Simulation summary

When Na7LiO8 (C2/m) is calculated with DFT-PBEsol (remark: doubtful: the cell and its end members may not have kept one structure), the mixing enthalpy with respect to P63/mmc LiO and P63/mmc NaO is 43.42 meV atom⁻¹.
We ran DFT-PBEsol on NaLi3O4 (C2/m) and found that its mixing enthalpy with respect to P63/mmc LiO and P63/mmc NaO is 43.56 meV atom⁻¹.